With GGA-PBE, we obtain for Pb3ZrTi2O9 (lead zirconium titanium oxide) (space group P4mm) (+2.4% (100) biaxial strain, out-of-plane dimension fixed) a mean electron effective mass of 1.07 m_e.

With vdW-DF2, we obtain for W2Mo2SeTe7 (space group P3m1) (remark: doubtful) a mean electron effective mass of 0.63 m_e.

Calculations on a 2D sheet of GeSb2Se2Te2 with GGA-PBEsol yield a mean electron effective mass of 0.12 m_e.

Calculations on cesium hexaiodoplatinate(IV) (Cs2PtI6) (space group Fm-3m) (+2.4% isotropic strain within the (111) plane) with r2SCAN meta-GGA yield a mean electron effective mass of 0.45 m_e.

With GGA-PBEsol, we obtain for SnGeSi4O12 (space group C2) (-2.4% (001) biaxial strain, out-of-plane dimension fixed) a mean electron effective mass of 0.71 m_e.

Calculations on HfZrS4 (space group P-3m1) (-0.8% uniaxial strain along [1-100]) with GLLB-SC (remark: doubtful) yield a mean electron effective mass of 0.63 m_e.

With GGA-PBEsol, we obtain for InAl2N3 (indium aluminum nitride) (space group Cmc21) (+1.5% uniaxial deformation along [001], cell otherwise fixed) a mean electron effective mass of 0.22 m_e.

With GGA-PBEsol, we obtain for manganese metagermanate (MnGeO3) (space group R-3) (at the lattice parameters of MnSnO3) a mean electron effective mass of 0.22 m_e.

With GGA-PBEsol, we obtain for Li2TaNbO6 (lithium tantalum niobium oxide) (space group R-3) (-2% [1-100] uniaxial strain) (remark: doubtful) a mean electron effective mass of 0.61 m_e.

With RPBE, we obtain for Sr3Sn2O7 (strontium tin oxide) (space group I4/mmm) a mean electron effective mass of 0.34 m_e.

With GGA-PBEsol, we obtain for Ba3Ge2 (barium germanide) (space group P43212) a mean electron effective mass of 0.66 m_e.

With GGA-PBEsol, we obtain for AlBN2 (space group P-4m2) (-1% biaxial strain in the (110) plane) a mean electron effective mass of 0.42 m_e.

Calculations on ScSbSe2Te (space group R3m) (+2.25% [1-100] uniaxial strain) with PBE+D2 (remark: doubtful) yield a mean electron effective mass of 0.57 m_e.

Calculations on ordered In0.6Al0.4N (space group R3m) with GGA-PBE yield a mean electron effective mass of 0.08 m_e.

Calculations on Ba2CaTi3O9 (barium calcium titanium oxide) (space group P4/mmm) with DFT-LDA yield a mean electron effective mass of 0.56 m_e.

Calculations on strontium acetylide-II (space group C2/c) (-3% uniaxial deformation along [001], cell otherwise fixed) with rSCAN yield a mean electron effective mass of 0.50 m_e.